First-principles data

Compound & Method & Remark & Result \\
\hline
amorphous Zn51Sn33Mg16 oxide & r2SCAN+rVV10 & a learned potential made the glass & density 5.763 g/cm³; Young's modulus 113 GPa; mean coordination of the cations 4.94; mean bond length 2.029 Å; formation energy -1.84 eV/atom \\
amorphous Fe56B30Mo14 & DFT-r2SCAN & a learned potential made the glass & density 7.599 g/cm³; mean coordination 11.8; mean bond length 2.456 Å; formation energy 0.0188 eV/atom \\
amorphous 35.6HfO2-33.3SiO2-11.1Nb2O5-20ZrO2 (mol%) & r2SCAN+rVV10 & a learned potential made the glass & density 5.372 g/cm³; Young's modulus 96.4 GPa; mean coordination of the cations 5.37; mean bond length 1.963 Å; formation energy -3.27 eV/atom \\
amorphous 56SnO2-29.7ZnO-14.3In2O3 (mol%) & r2SCAN+rVV10 & a learned potential made the glass & density 6.444 g/cm³; Young's modulus 115 GPa; mean coordination of the cations 5.37; mean bond length 2.074 Å; formation energy -1.73 eV/atom \\